formula; case; method; remark; adsorbate binding energy E_b (more negative = stronger binding) [eV]
RuCp2 adsorbed on AlN(0001), with three F for every four top Al atoms; adsorbed as the whole molecule, 1.00 per square nanometre; rev-vdW-DF2//r2SCAN+rVV10; "not checked against measurements; the slab has an unscreened polarization field; a bond of the surface opens"; -1.51